DFT results

Ta₂LiKO₆ in R3 was studied in r2SCAN50 (remark: doubtful: the cell and its end members may not have kept one structure), where its energy of mixing ΔE_mix (reference states: LiTaO₃ and KTaO₃, both in space group R3c) equals 65.34 meV/atom.